- a-In–Ga–Zn–O with cation ratio In:Ga:Zn = 3:1:2, In atom (bonded to 6 O; 3.41 Å from the defect) at an O vacancy (charge 0; the missing O was bonded to 3 In and 1 Zn; nearest metals Zn at 1.5 Å, In at 2.0 Å, In at 2.4 Å, In at 2.7 Å and In at 3.4 Å): LAK on r2SCAN geometries (remark: such values missed their lab check, which had only other elements; a learned potential made the glass; includes a lasting rearrangement of the glass) indium-115 quadrupolar coupling C_Q 163 MHz
- gas-phase reaction BH2N(CH3)2 → BH2N(CH2)(CH3) + H: ωB97M-V//PBE0-D3(BJ) (remark: not checked against measurements) reaction enthalpy at 298 K 390.8 kJ mol⁻¹
- gas-phase reaction Ru(cyclo[CHCHCHCHN])(EtCp) + Si(OH)4 → Ru(OSi(OH)3)(EtCp) + cyclo[CHCHCHCHNH], second reactant: a molecular model of a silanol, in a model with no Si-H; surface modeled: silica: PW6B95-D3(BJ)//ωB97X-D3(BJ) (remark: not checked against measurements; the saddle lies below the separated products) activation enthalpy at 298 K relative to the separated reactants on the singlet surface 87.3 kJ mol⁻¹
- trigonal lithium niobate, Ge incorporated on the Li sublattice: HSE06 hybrid DFT (remark: the host's gap is unsure) charge-state transition level (+/3+) referenced to the VBM 4.12 eV, charge-state transition level (+/3+) under the CBM 1.11 eV